DFT results

| Formula | Symmetry | Case | Theory | Remark | Result |
|---|---|---|---|---|---|
| B2 AlOs | - | - | r²SCAN + Boltzmann transport | this method missed its lab check | ρph(295 K) 6.45 μΩ cm; ρph(373 K) 8.31 μΩ cm; ρph(673 K) 15.4 μΩ cm |
| NiAs-type CuSn | - | - | RPBE + Boltzmann transport with electron-phonon scattering | the same calculation in r2SCAN missed its lab check | phonon-limited electrical resistivity along a at 295 K 6.40 μΩ cm; electrical resistivity due to phonon scattering at 295 K, current along c 8.71 μΩ cm; electron-phonon resistivity ρe-ph at 295 K (inverse of the orientationally averaged conductivity) 7.02 μΩ cm; electron mean free path λ at 295 K, from the ρλ product and the phonon-limited resistivity 13.2 nm |
| NiSi | Pmmn, #59 | a < b setting | RPBE + Boltzmann transport | the same calculation in r2SCAN missed its lab check | phonon-limited electrical resistivity along a at 295 K 12.8 μΩ cm; electron-phonon resistivity at 295 K along [010] 12.3 μΩ cm; electrical resistivity due to phonon scattering at 295 K, current along c 7.67 μΩ cm; average electrical resistivity over crystal directions at 295 K, phonon scattering only 10.3 μΩ cm |
| θ-NTa | P6̄m2, #187 | - | r²SCAN + Boltzmann transport with electron-phonon scattering | this method missed its lab check; its Fermi surface is small, so slight doping could change this greatly | phonon-limited electrical resistivity along a at 295 K 27.5 μΩ cm; electrical resistivity due to phonon scattering at 295 K, current along c 44.8 μΩ cm; electron-phonon resistivity ρe-ph at 295 K (inverse of the orientationally averaged conductivity) 31.6 μΩ cm; electron mean free path λ at 295 K, from the ρλ product and the phonon-limited resistivity 77.5 nm |
| Heusler AlCu₂Zr | Fm3̄m, #225 | - | r²SCAN with spin–orbit coupling + Boltzmann transport | the same calculation in r2SCAN missed its lab check | ρph(295 K) 17.0 μΩ cm; ρph(373 K) 21.7 μΩ cm; ρph(673 K) 39.4 μΩ cm |
| CrB-type AlHf | Cmcm, #63 | - | RPBE + Boltzmann transport | the same calculation in r2SCAN missed its lab check | phonon-limited electrical resistivity along a at 295 K 16.9 μΩ cm; electron-phonon resistivity at 295 K along [010] 47.9 μΩ cm; electrical resistivity due to phonon scattering at 295 K, current along c 39.6 μΩ cm; average electrical resistivity over crystal directions at 295 K, phonon scattering only 28.5 μΩ cm |
| CrB-type GeY | - | c < a < b setting | RPBE + Boltzmann transport with electron-phonon scattering | the same calculation in r2SCAN missed its lab check | phonon-limited electrical resistivity along a at 295 K 93.7 μΩ cm; electron-phonon resistivity at 295 K along [010] 43.9 μΩ cm; electrical resistivity due to phonon scattering at 295 K, current along c 14.7 μΩ cm; electron-phonon resistivity ρe-ph at 295 K (inverse of the orientationally averaged conductivity) 29.6 μΩ cm; electron mean free path λ at 295 K, from the ρλ product and the phonon-limited resistivity 6.82 nm |
| PtSbSr | P6̄m2, #187 | - | RPBE + Boltzmann transport with electron-phonon scattering | the same calculation in r2SCAN missed its lab check; without dispersion, so weakly bound layers or chains may lie too far apart | phonon-limited electrical resistivity along a at 295 K 22.5 μΩ cm; electrical resistivity due to phonon scattering at 295 K, current along c 119 μΩ cm; electron-phonon resistivity ρe-ph at 295 K (inverse of the orientationally averaged conductivity) 30.8 μΩ cm; electron mean free path λ at 295 K, from the ρλ product and the phonon-limited resistivity 4.99 nm |
| ScNi | Pm-3m | - | PBEsol + Boltzmann transport with electron-phonon scattering | the same calculation in r2SCAN missed its lab check | ρph(295 K) 8.17 μΩ cm; electron mean free path λ at 295 K, from the ρλ product and the phonon-limited resistivity 8.71 nm |
| Cu3Au-type Ir₃V | - | - | RPBE + Boltzmann transport | the same calculation in r2SCAN missed its lab check | ρph(295 K) 12.6 μΩ cm; ρph(373 K) 16.3 μΩ cm; ρph(673 K) 30.8 μΩ cm |
| CuAu-type InMg | - | - | PBEsol + Boltzmann transport with electron-phonon scattering | the same calculation in r2SCAN missed its lab check | phonon-limited electrical resistivity along a at 295 K 4.79 μΩ cm; electrical resistivity due to phonon scattering at 295 K, current along c 5.97 μΩ cm; electron-phonon resistivity ρe-ph at 295 K (inverse of the orientationally averaged conductivity) 5.13 μΩ cm; electron mean free path λ at 295 K, from the ρλ product and the phonon-limited resistivity 15.0 nm |
| β-AgLi | Pm3̄m, #221 | - | PBEsol + Boltzmann transport | the same calculation in r2SCAN missed its lab check | ρph(295 K) 7.14 μΩ cm; ρph(373 K) 9.18 μΩ cm; ρph(673 K) 16.7 μΩ cm |
| ScAuSi | P-6m2 | - | r²SCAN + Boltzmann transport with electron-phonon scattering | this method missed its lab check | phonon-limited electrical resistivity along a at 295 K 42.9 μΩ cm; electrical resistivity due to phonon scattering at 295 K, current along c 123 μΩ cm; electron-phonon resistivity ρe-ph at 295 K (inverse of the orientationally averaged conductivity) 54.8 μΩ cm; electron mean free path λ at 295 K, from the ρλ product and the phonon-limited resistivity 20.0 nm |
| B19 MoRh | Pmma, #51 | lattice parameters b < a < c | PBEsol + Boltzmann transport with electron-phonon scattering | the same calculation in r2SCAN missed its lab check; the lattice has imaginary phonons at 295 K in one or more functionals | phonon-limited electrical resistivity along a at 295 K 11.4 μΩ cm; electron-phonon resistivity at 295 K along [010] 9.56 μΩ cm; electrical resistivity due to phonon scattering at 295 K, current along c 11.2 μΩ cm; electron-phonon resistivity ρe-ph at 295 K (inverse of the orientationally averaged conductivity) 10.6 μΩ cm; electron mean free path λ at 295 K, from the ρλ product and the phonon-limited resistivity 5.99 nm |
| InLi₂Mg | Fm3̄m, #225 | - | RPBE + Boltzmann transport with electron-phonon scattering | the same calculation in r2SCAN missed its lab check | ρph(295 K) 10.2 μΩ cm; electron mean free path λ at 295 K, from the ρλ product and the phonon-limited resistivity 11.4 nm |
| ZrSi2-type HfSi₂ | - | - | PBEsol + Boltzmann transport | the same calculation in r2SCAN missed its lab check | phonon-limited electrical resistivity along a at 295 K 13.4 μΩ cm; electron-phonon resistivity at 295 K along [010] 33.3 μΩ cm; electrical resistivity due to phonon scattering at 295 K, current along c 11.3 μΩ cm; average electrical resistivity over crystal directions at 295 K, phonon scattering only 15.5 μΩ cm |
| Ag₂InMg | Fm3̄m, #225 | - | r²SCAN with spin–orbit coupling + Boltzmann transport | the same calculation in r2SCAN missed its lab check; the lattice has imaginary phonons at 295 K in one or more functionals | ρph(295 K) 6.25 μΩ cm; ρph(373 K) 7.96 μΩ cm; ρph(673 K) 14.5 μΩ cm |
| fluorite-type PtGa2 | Fm-3m | - | PBEsol + Boltzmann transport | the same calculation in r2SCAN missed its lab check | ρph(295 K) 10.9 μΩ cm; ρph(373 K) 13.9 μΩ cm; ρph(673 K) 25.5 μΩ cm |
| LiIr3 | Imm2 | axes a < c < b | PBEsol + Boltzmann transport with electron-phonon scattering | the same calculation in r2SCAN missed its lab check | phonon-limited electrical resistivity along a at 295 K 9.49 μΩ cm; electron-phonon resistivity at 295 K along [010] 23.9 μΩ cm; electrical resistivity due to phonon scattering at 295 K, current along c 17.2 μΩ cm; electron-phonon resistivity ρe-ph at 295 K (inverse of the orientationally averaged conductivity) 14.6 μΩ cm; electron mean free path λ at 295 K, from the ρλ product and the phonon-limited resistivity 5.07 nm |
| B33 HfNi | Cmcm | axes a < c < b | PBEsol + Boltzmann transport with electron-phonon scattering | the same calculation in r2SCAN missed its lab check; the phonons aren't converged | phonon-limited electrical resistivity along a at 295 K 24.6 μΩ cm; electron-phonon resistivity at 295 K along [010] 27.5 μΩ cm; electrical resistivity due to phonon scattering at 295 K, current along c 29.5 μΩ cm; electron-phonon resistivity ρe-ph at 295 K (inverse of the orientationally averaged conductivity) 27.0 μΩ cm; electron mean free path λ at 295 K, from the ρλ product and the phonon-limited resistivity 5.03 nm |
| AgMgSb | F4̄3m, #216 | - | PBEsol + Boltzmann transport with electron-phonon scattering | the same calculation in r2SCAN missed its lab check; without dispersion, so weakly bound layers or chains may lie too far apart | ρph(295 K) 23.0 μΩ cm; electron mean free path λ at 295 K, from the ρλ product and the phonon-limited resistivity 16.1 nm |
| Cd₃In | Pm3̄m, #221 | - | PBEsol + Boltzmann transport with electron-phonon scattering | the same calculation in r2SCAN missed its lab check; the lattice has imaginary phonons at 295 K in one or more functionals | ρph(295 K) 7.88 μΩ cm; electron mean free path λ at 295 K, from the ρλ product and the phonon-limited resistivity 10.6 nm |
| B₂Co₂Y | I4/mmm, #139 | - | RPBE + Boltzmann transport | the same calculation in r2SCAN missed its lab check | phonon-limited electrical resistivity along a at 295 K 15.4 μΩ cm; electrical resistivity due to phonon scattering at 295 K, current along c 9.50 μΩ cm; average electrical resistivity over crystal directions at 295 K, phonon scattering only 12.8 μΩ cm |
| CaNi2Ge2 | I4/mmm | - | RPBE + Boltzmann transport | the same calculation in r2SCAN missed its lab check | phonon-limited electrical resistivity along a at 295 K 21.7 μΩ cm; electrical resistivity due to phonon scattering at 295 K, current along c 18.4 μΩ cm; average electrical resistivity over crystal directions at 295 K, phonon scattering only 20.5 μΩ cm |
| L12 AuCu₃ | Pm3̄m, #221 | - | r²SCAN + Boltzmann transport with electron-phonon scattering | this method missed its lab check | ρph(295 K) 3.10 μΩ cm; electron mean free path λ at 295 K, from the ρλ product and the phonon-limited resistivity 29.7 nm |
| S-phase Al₂CuMg | - | - | r²SCAN + Boltzmann transport | this method missed its lab check | phonon-limited electrical resistivity along a at 295 K 5.60 μΩ cm; electron-phonon resistivity at 295 K along [010] 8.83 μΩ cm; electrical resistivity due to phonon scattering at 295 K, current along c 5.12 μΩ cm; average electrical resistivity over crystal directions at 295 K, phonon scattering only 6.16 μΩ cm |
| Au₂Ga₂In | P6₃/mmc, #194 | - | PBEsol + Boltzmann transport | the same calculation in r2SCAN missed its lab check | phonon-limited electrical resistivity along a at 295 K 10.2 μΩ cm; electrical resistivity due to phonon scattering at 295 K, current along c 22.3 μΩ cm; average electrical resistivity over crystal directions at 295 K, phonon scattering only 12.4 μΩ cm |
| Ru₂Si₂Y | I4/mmm, #139 | - | r²SCAN + Boltzmann transport | this method missed its lab check | phonon-limited electrical resistivity along a at 295 K 18.5 μΩ cm; electrical resistivity due to phonon scattering at 295 K, current along c 11.0 μΩ cm; average electrical resistivity over crystal directions at 295 K, phonon scattering only 15.1 μΩ cm |
| Heusler Rh2CuSn | Fm-3m | - | RPBE + Boltzmann transport | the same calculation in r2SCAN missed its lab check | ρph(295 K) 5.45 μΩ cm; ρph(373 K) 6.93 μΩ cm; ρph(673 K) 12.2 μΩ cm |
| B2 AgLa | - | - | RPBE + Boltzmann transport with electron-phonon scattering | the same calculation in r2SCAN missed its lab check; the lattice has imaginary phonons at 295 K in one or more functionals; the phonons aren't converged | ρph(295 K) 30.7 μΩ cm; electron mean free path λ at 295 K, from the ρλ product and the phonon-limited resistivity 3.97 nm |
| B2 MgTl | - | - | PBEsol + Boltzmann transport with electron-phonon scattering | the same calculation in r2SCAN missed its lab check | ρph(295 K) 9.02 μΩ cm; electron mean free path λ at 295 K, from the ρλ product and the phonon-limited resistivity 9.63 nm |
| Co₂HfSi₂ | I4/mmm, #139 | - | r²SCAN + Boltzmann transport | this method missed its lab check | phonon-limited electrical resistivity along a at 295 K 17.9 μΩ cm; electrical resistivity due to phonon scattering at 295 K, current along c 7.38 μΩ cm; average electrical resistivity over crystal directions at 295 K, phonon scattering only 12.2 μΩ cm |